DFT results

Q: What does r²SCAN give for Mg on Si's site next to Si on N's site in β-Si3N4 in P63/m (on the N site with 3 Si neighbours at a mean 1.74 Å, net spin 1 μB at charge -2 and 0 μB at charge -3) (remark: the pair isn't bound at some charges; such values missed their lab check)?
A: The emission width at 0 K (hole capture at charge -3) is 0.56 eV.

Q: What does HISS give for N on O's site next to Zn on Ga's site in InGaZnO4 in P2/m (with its cations ordered, on the O site with 2 Ga + 2 Zn neighbours at a mean 1.99 Å, net spin 2 μB at charge +2 and 1 μB at charge +1, in a metastable form at charge +2) (remark: one charge is never the lowest (negative U); such values missed their lab check)?
A: The emission width at 0 K (electron capture at charge +2) is 0.51 eV.

Task: estimate the HISS result for interstitial O in hexagonal La2O3 in P-3m1 (net spin 0 μB at charge 0 and 1 μB at charge -1, in a metastable form at charge -1) (remark: one charge is never the lowest (negative U); the host also self-traps holes; such values missed their lab check).
Answer: emission width at 0 K (hole capture at charge -1) 0.49 eV

Q: What does HISS give for the P-vacancy pair (P_Si–Va_Si) in 4H-SiC (Si(h) and Si(k) sites, total magnetization 1 μ_B (q = -2) and 0 μ_B (q = -3)) (remark: such values missed their lab check)?
A: The emission width at 0 K (hole capture at charge -3) is 0.45 eV.